* CoPdSi2 [P2_1]: DFT-PBE E_f -0.33 eV per atom
* TiIrSi2 [Pmn2_1]: DFT-PBEsol (remark: doubtful: it includes the strain energy of another functional's geometry) E_f -0.65 eV per atom
* Ni3Al4 [R-3m]: PW91 E_f -0.23 eV per atom
* Hf4AgZnAl4Ga2 [P-1]: PET-OMAD-S (machine-learned potential) E_f -0.42 eV per atom